* TaN (WC prototype), (11-21) twin boundary, H interstitial, one solute atom per 0.66 nm²: RPBE (remark: not checked against measurements) lowest segregation energy relative to an interstitial site in bulk TaN (negative = favored) -0.18 eV